Calculated properties

[r2SCAN meta-GGA] Ta₂LuYO₈ (space group P2, No. 3): directionally averaged hole effective mass (harmonic mean) = 1.998 m_0